compound  space group  functional  result
Al5V4Ti  P4/mmm  DFT (r2SCAN)  Vzz(Ti) 2.79 ×10²¹ V/m²; ηQ(Ti) 0.00; abs(CQ) for Ti 16.7 MHz; frequency of the uppermost Ti NQR line 3.57 MHz
Mg8InGa2  P-1  DFT (r2SCAN)  Vzz(In) 9.03 ×10²¹ V/m²; ηQ(In) 0.32; abs(CQ) for In 169 MHz; frequency of the uppermost In NQR line 27.9 MHz; Vzz(Ga) 2.00 ×10²¹ V/m²; ηQ(Ga) 0.28
Rb2Zn3F8  C2/m  DFT (r2SCAN)  Vzz(Rb) -7.56 ×10²¹ V/m²; ηQ(Rb) 0.44; abs(CQ) for Rb 24.4 MHz; frequency of the uppermost Rb NQR line 12.6 MHz
SrZn2In5  Immm  DFT (r2SCAN)  Vzz(Sr) -0.84 ×10²¹ V/m²; ηQ(Sr) 0.52; abs(CQ) for Sr 6.20 MHz; frequency of the uppermost Sr NQR line 1.01 MHz; Vzz(Zn) 1.73 ×10²¹ V/m²; ηQ(Zn) 0.68
V3Ca2O8  C2/m  r2SCAN+U  Vzz(Ca) -2.76 ×10²¹ V/m²; ηQ(Ca) 0.05; abs(CQ) for Ca 2.72 MHz; frequency of the uppermost Ca NQR line 0.584 MHz
LiCe2Ag3S6  C2/m  DFT (r2SCAN)  Vzz(Li) 0.022 ×10²¹ V/m²; ηQ(Li) 0.89; abs(CQ) for Li 0.021 MHz; frequency of the uppermost Li NQR line 0.012 MHz
Ca8Cu2Zn  Cm  DFT (r2SCAN)  Vzz(Cu) -1.65 ×10²¹ V/m²; ηQ(Cu) 0.55; abs(CQ) for Cu 8.80 MHz; frequency of the uppermost Cu NQR line 4.62 MHz; Vzz(Zn) -1.19 ×10²¹ V/m²; ηQ(Zn) 0.13
GaRhSr2  R3m  r2SCAN+rVV10  Vzz(Rh) 3.80 ×10²¹ V/m²; ηQ(Rh) 0.00; Vzz(Ga) 9.80 ×10²¹ V/m²; ηQ(Ga) 0.00; abs(CQ) for Ga 40.5 MHz; frequency of the uppermost Ga NQR line 20.3 MHz
Gd2SnI2  P-3m1  r2SCAN+rVV10  Vzz(Gd) 0.56 ×10²¹ V/m²; ηQ(Gd) 0.00; abs(CQ) for Gd 17.2 MHz; frequency of the uppermost Gd NQR line 8.62 MHz; Vzz(Sn) -0.84 ×10²¹ V/m²; ηQ(Sn) 0.00
ScMgTlTe3  P2_1/m  r2SCAN+rVV10  Vzz(Tl) 5.57 ×10²¹ V/m²; ηQ(Tl) 0.02; Vzz(Mg) 0.42 ×10²¹ V/m²; ηQ(Mg) 0.99; abs(CQ) for Mg 2.02 MHz; frequency of the uppermost Mg NQR line 0.535 MHz
C14H14CuIN2O2  Pc  r2SCAN+rVV10  Vzz(Cu) 5.01 ×10²¹ V/m²; ηQ(Cu) 0.96; abs(CQ) for Cu 26.7 MHz; frequency of the uppermost Cu NQR line 15.2 MHz; Vzz(I) -17.8 ×10²¹ V/m²; ηQ(I) 0.67
Cu3TeO3Cl3  P-1  r2SCAN+U  Vzz(Te) -44.4 ×10²¹ V/m²; ηQ(Te) 0.04
IrLa3Sb  Pnma  r2SCAN+rVV10  Vzz(Sb) 3.94 ×10²¹ V/m²; ηQ(Sb) 0.29; abs(CQ) for Sb 51.7 MHz; frequency of the uppermost Sb NQR line 15.3 MHz
RhAuTe4  P2/m  r2SCAN+rVV10  Vzz(Rh) 2.91 ×10²¹ V/m²; ηQ(Rh) 0.07
YK2IO6  Fm-3m  DFT (r2SCAN)  Vzz(K) 0.00 ×10²¹ V/m²; Vzz(Y) 0.00 ×10²¹ V/m²; Vzz(I) 0.00 ×10²¹ V/m²; Vzz(O) 14.5 ×10²¹ V/m²; ηQ(O) 0.00; abs(CQ) for O 8.98 MHz
MgTeO4  P2/c  DFT (r2SCAN)  Vzz(Mg) -1.28 ×10²¹ V/m²; ηQ(Mg) 0.36; abs(CQ) for Mg 6.17 MHz; frequency of the uppermost Mg NQR line 1.81 MHz; Vzz(Te) -10.6 ×10²¹ V/m²; ηQ(Te) 0.85